First-principles data

| Compound | Space group | Functional | Result |
|---|---|---|---|
| Zn2RhLa | No. 63 | r2SCAN meta-GGA | electric field gradient V_zz at La -3.81 ×10²¹ V/m²; La quadrupolar asymmetry parameter η_Q 0.73; La NQCC (absolute value) 19.0 MHz; maximum lanthanum nuclear quadrupole resonance (NQR) frequency 3.84 MHz; electric field gradient V_zz at Rh 14.8 ×10²¹ V/m²; Rh quadrupolar asymmetry parameter η_Q 0.52 |
| AgLaTe2 | No. 10 | r2SCAN+rVV10 | VBM-referenced center of mass of the occupied Te 5s partial DOS -10.53 eV; occupation n_5p per Te atom 4.6; VBM-referenced center of mass of the occupied Te 5p partial DOS -1.97 eV |